First-principles data

When orthorhombic LiLa2O3H (Immm) is calculated with mBEEF (remark: doubtful: it includes the strain energy of another functional's geometry), the E_form is -2.8 eV/atom.

When tetragonal Sr4PbS5 (I4/m) is calculated with DFT-LDA, the E_form is -2.0 eV/atom.

We ran rVV10 on rhombohedral CaGe2Br6 (R-3m) (remark: doubtful) and found that its hole effective mass (harmonic mean over directions) is 2.254 mₑ.

When monoclinic TaNbAs2 (Pc) is calculated with rev-vdW-DF2, the ΔE_mix vs. I41md TaAs and I41md NbAs is -2.114 meV atom⁻¹.

We ran r²SCAN+D3(BJ) on ZrPt2Se5Te (Cm) (remark: doubtful) and found that its electron band mass is 1.54 mₑ.

When PdAuNi2Sn8 (I4/mmm) is calculated with hybrid DFT (HSE06), the E_form is -0.2 eV/atom.

When trigonal SnPtS4 (P-3m1) is calculated with PET-OMat-S+D3(BJ) (machine-learned potential), the elastic tensor component C44 is 20.01 GPa and the Poisson's ratio νH in the Hill approximation is 0.229.

When rhombohedral Sc2In2GaN5 (R-3m) is calculated with DD-PBE0+SOC, the calculated smallest direct gap is 2.558 eV.

We ran HISS on hexagonal BaPdGa (P-6m2) and found that its wavenumber of the lowest-lying optical phonon at the Brillouin zone centre (negative if imaginary) is 74.37 cm^-1.

We ran hybrid DFT (HSE06) on tetragonal Ta3Pd2 (I4/mmm) (+1% (001) biaxial strain) and found that its DOS within ~0.2 eV of EF is 0.539 states/eV per atom and its average in-plane stress (tensile positive) is 2.925 GPa.

When monoclinic Au2ZnSnSe3S (Cm) is calculated with PET-MAD-S 1.6 (machine-learned potential), the mean atomic volume is 25 Å^3/atom.

When orthorhombic LaLu3O6 (Pmn21) (+2% (100) biaxial strain) is calculated with DFT (PBEsol), the static k value is 28.